Calculated properties

DD-RSH-CAM predicts that sulfur replacing oxygen in hexagonal lanthanum oxide (P-3m1) (lattice site of multiplicity 1 and Wyckoff letter a, bonded to 6 La and 6 O, bond lengths averaging 2.94 Å) (remark: this charge state isn't settled) has a distance from the S atom to its nearest neighbour, O (charge +4) of 1.61 Å, a displacement of the S atom from the lattice site (charge +4) of 0.26 Å, a distance from the S atom to its nearest neighbour, O (charge +2) of 1.66 Å, a displacement of the S atom from the lattice site (charge +2) of 0.06 Å, a distance from the S atom to its nearest neighbour, La (charge 0) of 2.87 Å and a displacement of the S atom from the lattice site (charge 0) of 0.00 Å. r2SCAN+rVV10 gives the etch step *WBr + *Br → WBr2(g) (the W is an adatom, and takes Br from the terrace) on W(110) with 3.5 Br/nm² on the terrace (cell area 1.13 nm²) (remark: not checked against measurements) a reaction energy (to the adsorbed products, before desorption) of -0.07 eV. DFT-HSE06 predicts that monoclinic (P21/c) ZrO2 with Se on 1.56% of the anion sites (unstrained Zr32O63Se supercell) (remark: not checked against measurements) has a calculated band gap (counting any defect levels) of 3.87 eV. DFT-PBEsol gives diffusion of interstitial silver in HZO (Pc) (an ordered alloy, path: the lowest for long-range travel along one line, charge +2) (remark: a rival form or path lies close; not checked against measurements) a migration volume (positive if pressure raises the barrier) of 3.1 Å³. HSE06 on r2SCAN+rVV10 geometries predicts that P42/nmc tetragonal ZrO2, Y on 12.5% of cation sites, compensating O vacancies on 3.12% of O sites (lattice-matched to the polar phase's (111) plane under 0% biaxial strain, own minimum-energy orientation, cation disorder from a single Zr28Y4O62 SQS) (remark: not checked against measurements; the tetragonal cell is distorted, and is tetragonal only on average) has a calculated band gap (counting any defect levels) of 5.51 eV. binary-encounter-Bethe (BEB) theory on Hartree-Fock orbitals with an ωB97M-V threshold gives gaseous SnFBr3 (name: tribromofluorotin) (remark: not checked against measurements) a total electron-impact ionization cross section at 12 eV of 0.0919 Å², a total electron-impact ionization cross section at 15 eV of 1.99 Å², a total electron-impact ionization cross section at 20 eV of 5.68 Å², a total electron-impact ionization cross section at 30 eV of 10.4 Å², a total electron-impact ionization cross section at 50 eV of 14.0 Å² and a total electron-impact ionization cross section at 70 eV of 14.6 Å². r2SCAN+rVV10 predicts that a slab model of the tetragonal ZrO2 (100) surface (P42/nmc, free-standing, 8 cation layers) (orientation referred to a 3.6 Å × 3.6 Å × 5.2 Å cell, in-plane strain εxx = εyy = -3%, uncovered faces) (remark: this method missed its lab check; the film left that phase as it relaxed, and what it became depends on the search) has a change from the bulk in the spacing between cation layers 1 and 2 (counted from the surface, mean of both faces) of -9.4 %, a change from the bulk in the spacing between cation layers 2 and 3 (counted from the surface, mean of both faces) of 9.8 %, a change from the bulk in the spacing between cation layers 3 and 4 (counted from the surface, mean of both faces) of 9.3 % and a change from the bulk in the spacing between cation layers 4 and 5 (counted from the surface, mean of both faces) of 6.1 %. B3LYP-D4/C-PCM predicts that the aqueous cleavage of the Ge-Si bond of GeH2(SiH3)-SiH3 (a cluster model of SiGe) by F⁻ (3 further explicit waters, etchant at 1 mol/L, direct path with no adduct) (remark: this method missed its lab check; ωB97M-V's barriers for Ge and SiGe are far above those from measured etch rates) has a Gibbs energy rise at 25 °C (between the two points that set ωB97M-V's barrier) of 187.2 kJ/mol. DFT-PBEsol gives a freestanding 0.8-nm-thick (110)-oriented thin film of cobalt aluminide (Pm-3m) (4 ML, T = 300 K, I ∥ [1-10]) (remark: not checked against measurements) a ballistic conductance per width (Fermi level shifted by -0.2 eV) of 8.01 G₀/nm, a ballistic conductance per width (Fermi level shifted by -0.1 eV) of 7.55 G₀/nm, a ballistic conductance per width (Fermi level shifted by +0.1 eV) of 5.29 G₀/nm and a ballistic conductance per width (Fermi level shifted by +0.2 eV) of 6.69 G₀/nm. DFT-HSE06 predicts that B on Si's site next to B on Si's site in beta-Si3N4 (P63/m) (in its lowest form at each charge) (remark: the pair may not be bound; the supercell may bias an open shell's anisotropy; its two charges lie on unlike sites or axes; not checked against measurements) has a transition level above the valence band top at a hydrostatic volume change of -1.5% (-1/-2) of 1.901 eV, a transition level above the valence band top at a hydrostatic volume change of +1.5% (-1/-2) of 1.912 eV, a transition level above the valence band top at -2% biaxial strain in the (001) plane (-1/-2) of 1.792 eV, a transition level above the valence band top at +2% biaxial strain in the (001) plane (-1/-2) of 2.043 eV, a transition level above the valence band top at -1% strain under uniaxial stress along [100] in the most favourable orientation (-1/-2) of 1.889 eV and a transition level above the valence band top at +1% strain under uniaxial stress along [100] in the most favourable orientation (-1/-2) of 1.924 eV. scalar-relativistic r2SCAN gives the hydrogen–iridium neutral-atom pair in isolation (lowest-energy electronic solution found, vs. two non-interacting atoms) (remark: not checked against measurements; lacks spin-orbit coupling, which matters here) an interaction energy (1 Å apart) of 4.861 eV, an interaction energy (1.1 Å apart) of 1.034 eV, an interaction energy (1.2 Å apart) of -1.240 eV and an interaction energy (1.3 Å apart) of -2.527 eV. PBEsol + Landauer transport predicts that the Σ5 (210)[001] symmetric tilt grain boundary in L1_2-type Al3Sc doped with interstitial boron (2.68 solutes per nm² of boundary) (remark: the same calculation in r2SCAN missed its lab check on pure metals' clean boundaries; the solute changed the boundary's structure; may not be converged) has a specific resistance added to the clean boundary's of 0.44 fΩ m², a specific resistance of 1.92 fΩ m², a mean electron reflection probability of 52.6 % and a Landauer conductance per area of 0.2742 ×10¹⁵ S/m². LAK + Landauer transport gives N-decorated Σ5 (310)[001] symmetric tilt GB in face-centred cubic Cu (at interstitial sites, 2.47 atoms nm⁻² of solute) (remark: the same calculation in r2SCAN missed its lab check on pure metals' clean boundaries; may not be converged) a specific resistance added to the clean boundary's of 0.404 fΩ m², a specific resistance of 0.561 fΩ m², a mean electron reflection probability of 39.0 % and a Landauer conductance per area of 0.6962 ×10¹⁵ S/m². DFT-r2SCAN predicts that the (102)[010] symmetric tilt grain boundary in rutile SnO2 (remark: not checked against measurements) has a grain boundary energy of 1.473 J/m² and an excess volume per area of -0.01 Å. optB88-vdW//r2SCAN+rVV10 gives the reaction Ge-H* + SiH3Me → Ge-SiH2Me* + H2 (SiH3Me = methylsilane) on Si0.5Ge0.5(100)-(2×1), with one H on each dimer atom (1.22 nm² cell) (remark: not checked against measurements; one random arrangement of the alloy) a reaction energy (from the separated reactants to the adsorbed products) of -0.48 eV, a reaction energy (from the separated reactants to the separated products) of -0.43 eV and a desorption energy of the gaseous product of 0.05 eV. LAK on r2SCAN geometries predicts that SnO2 (P42/mnm) with Sb on 4.17% of the Sn sites (1.1×10²¹ cm⁻³) (periodic array of neutral dopants, at the undoped r2SCAN lattice, no spin-orbit coupling) (remark: the same calculation in HSE06 missed its lab check) has a calculated change in the band gap on doping (between the host-like band edges) of -0.135 eV. RPBE predicts that isolated Ru(ads) at step B (triangular microfacet) of Rh(111) (remark: the same calculation in r2SCAN+rVV10 missed its lab check on barriers; the adatom is metastable, as it's lower once it enters or rearranges the surface; functionals disagree on its spin) has a hopping barrier on the upper terrace of 0.200 eV, a hopping barrier along the step's foot of 0.573 eV, a barrier for descending the step by a hop, from its upper edge of 0.346 eV, a Ehrlich-Schwoebel barrier by a hop (descent saddle less terrace saddle) of 0.395 eV, a barrier for descending the step by exchange, from its upper edge of 0.075 eV and a Ehrlich-Schwoebel barrier by exchange (descent saddle less terrace saddle) of 0.124 eV. rev-vdW-DF2//r2SCAN+rVV10 gives the etch step *NbOCl + *Cl → NbOCl2(g) (the Nb is an adatom, and takes Cl from the terrace) on Nb(110) with 4.9 Cl/nm² on the terrace (cell area 1.23 nm²) (remark: not checked against measurements; the open-shell product is less sure) a reaction energy (to the separated products) of 4.88 eV, a desorption energy of the gaseous product of 4.45 eV and a desorption energy of the gaseous product (from its lowest adsorbed form found) of 4.64 eV. r2SCAN+rVV10 gives the reaction Cl* + SiMe3* → SiMe3Cl (ligand's removal by a reducing agent's fragment; following SiMe3Cl → SiMe3* + Cl*; the grafted Si is bonded to one Ir of the surface) on unpassivated Ir(111) surface (surface supercell of 1.02 nm²) a Si-Cl distance at the transition state (a bond that the reaction forms) of 2.44 Å, a Si-Ir distance at the transition state (a bond that the reaction breaks) of 4.29 Å, a Cl-Ir distance at the transition state (a bond that the reaction breaks, shortest of 3) of 2.35 Å, a Cl-Ir distance at the transition state (a bond that the reaction breaks, longest of 3) of 3.67 Å and a lower bound on the transition state's imaginary frequency of 148 cm-1. PBE0-D3(BJ)//ωB97X-D3(BJ) gives the gas-phase formation of MoO2(C2H5)Cl and Al(C2H5)2Cl from MoO2Cl2 and Al(C2H5)3 via ligand exchange (remark: not checked against measurements) a reaction enthalpy at 298 K of -66.4 kJ/mol. DFT-r2SCAN predicts that rhenium replacing hafnium in monoclinic hafnium oxide (total magnetic moment 1 μB for q = -4 and 0 μB for q = -5) (remark: an unsure charge correction; such energies were too low in their lab check) has a vertical photoionization energy (electron release from charge -5) of 1.07 eV. DFT-r2SCAN predicts that an O atom (bonded to 2 In and 1 Ga; 3.06 Å from the defect) at an O vacancy holding one H (charge -1; as H on metal; the missing O was bonded to 2 In and 2 Ga; nearest metals Ga at 2.0 Å, In at 2.1 Å, In at 2.2 Å, Ga at 2.2 Å and In at 3.5 Å) in amorphous In-Ga-Zn oxide (In:Ga:Zn = 3:2:1) (remark: such values missed their lab check; a learned potential made the glass; metals trap two of the electrons, and in HSE06 such forms are almost never as stable as charge +1) has a quadrupole coupling C_Q of ¹⁷O of 5.56 MHz and a field-gradient asymmetry η of 0.19. r2SCAN + Landauer transport gives carbon at a Σ19 [1-10](116) symmetrical tilt grain boundary in body-centered cubic molybdenum (at interstitial sites, 3.27 atoms nm⁻² of solute) (remark: this method missed its lab check on pure metals' clean boundaries; may not be converged) a specific resistance added to the clean boundary's of 0.039 fΩ m², a specific resistance of 0.890 fΩ m², a mean electron reflection probability of 52.5 % and a Landauer conductance per area of 0.5893 ×10¹⁵ S/m². RPBE predicts that a single Cu adatom on one pseudomorphic layer of Re grown on Ru(0001) (remark: not checked against measurements; the added element's arrangement is assumed) has a hopping diffusion barrier in the easiest direction of 0.118 eV. PBEsol on HSE06 geometries predicts that N on C's site next to a vacancy of Si in 4H-SiC (P63mc) (4H polytype, charge 0, spin 3/2, on the hexagonal site of C and the quasi-cubic site of Si, about Cs symmetry, nucleus: Si with 4 C at 1.85 to 1.89 Å, 1.85 Å from the atom with the most spin, mean of 4 alike) (remark: a state with opposed spins is lower; not HSE06's ground state; the isotropic part lacks core polarization) has an isotropic ²⁹Si hyperfine coupling a of 8.09 MHz and an axial ²⁹Si hyperfine coupling b (A∥ = a + 2b) of 0.15 MHz. RPBE//r2SCAN+rVV10 gives the reaction Al(NMe2)2* + F* → Al vacancy + AlF(NMe2)2(g) at a top Al atom (originally bonded to 3 O and 3 F) on fluorinated α-Al2O3 (0001) surface with an F coverage of 15.3 nm⁻² (cell area 1.37 nm²) (remark: not checked against measurements; a state may be metastable) a desorption energy of the etch product of -0.18 eV. CCSD(T)//ωB97X-D3(BJ) gives the process SnF2(OH)2(g) + e⁻ → SnF(OH)2(g) + F⁺(g) + 2e⁻ (remark: not checked against measurements) a thermochemical threshold energy at 0 K of 22.17 eV. r2SCAN with a full core hole predicts that an O atom (neighbours Ga at 1.84 Å (which has 4 O), Ga at 1.90 Å (5 O), In at 2.34 Å (6 O)) in a-InGaZnO (In:Ga:Zn = 2:2:1) (pristine structure from quench run 1, 1 eV line broadening, absolute energy scale set by the measured peak of ZnO) (remark: not checked against measurements; a learned potential made the glass) has a peak cross-section of the O K-edge absorption (1st of 2 peaks) of 1.13 Mb and a peak cross-section of the O K-edge absorption (2nd of 2 peaks) of 1.04 Mb. DFT-r2SCAN predicts that gallium arsenide (F-43m) (uniaxial tension along [100] superimposed on a constant hydrostatic tensile stress of 2 GPa, other stress components relaxed, stress and strain relative to the hydrostatic state) has a transverse strain (along [010], at 1% tensile strain) of -0.3 %, a transverse strain (along [010], at 2.5% tensile strain) of -0.7 %, a transverse strain (along [010], at 5% tensile strain) of -1.2 %, a transverse strain (along [010], at 7.5% tensile strain) of -1.7 %, a transverse strain (along [010], at 10% tensile strain) of -2.1 % and a transverse strain (along [010], at 12.5% tensile strain) of -2.5 %. PBEsol (partly with r2SCAN force constants) + T-matrix and Boltzmann transport predicts that arsenic replacing gallium in gallium phosphide (charge state 0, 1×10²⁰ defects per cm³) (remark: the same calculation in r2SCAN missed its lab check; from a small supercell, whose images affect the defect strongly; the force constants are rough) has a mean phonon-defect scattering rate from the mass change alone (0.5 THz) of 6.2e-05 ns⁻¹, a mean phonon-defect scattering rate from the mass change alone (1 THz) of 0.0012 ns⁻¹, a mean phonon-defect scattering rate from the mass change alone (1.5 THz) of 0.0082 ns⁻¹, a mean phonon-defect scattering rate from the mass change alone (2 THz) of 0.049 ns⁻¹ and a mean phonon-defect scattering rate from the mass change alone (3 THz) of 0.65 ns⁻¹. transition-state theory on optB88-vdW//r2SCAN+rVV10 (no better than guessing on published processes) gives the initial uptake of bis(cyclopentadienyl)dihydridomolybdenum with no inhibitor on bare Ru(0001) vs. a-SiO2 (4.1 OH/nm²) (at 10 Pa precursor) (remark: r2SCAN+rVV10 missed its lab check on sticking probabilities; first steps on ideal surfaces, not a film's selectivity; one patch of a glass that a learned potential made; the slab has a lower form; this approach missed its lab check on selectivity; uptake on Ru(0001) may be too high; uptake on SiO2 may be too high) a log10 of the uptake rate on Ru(0001) over that on SiO2 (350 °C) of 3.4. DFT-r2SCAN predicts that S on O's site in InGaZnO4 (P2/m) (with its cations ordered, on the O site with 2 Ga + 2 Zn neighbours at a mean 2.03 Å, net spin 0 μB at charge +2 and 1 μB at charge +1, in a metastable form at charge +2) (remark: one charge is never the lowest (negative U); one charge would lose its carrier to a band; this method missed its lab check) has a transition level above valence band (+2/+1) of -0.28 eV and a transition level below conduction band (+2/+1) of 2.07 eV.